When an O atom (bonded to 2 In and 1 Zn; 3.42 Å from the defect) at interstitial H (charge -1; as H on metal; nearest metals Zn at 1.8 Å, In at 2.0 Å, Ga at 2.8 Å, Ga at 3.1 Å and In at 3.2 Å) in amorphous InGaZnO$_{4}$ (a-InGaZnO$_{4}$) is calculated with r²SCAN (remark: such values missed their lab check; a learned potential made the glass; usually not the lowest form at this charge), the quadrupole coupling C_Q of ¹⁷O is 3.01 MHz and the field-gradient asymmetry η is 0.74.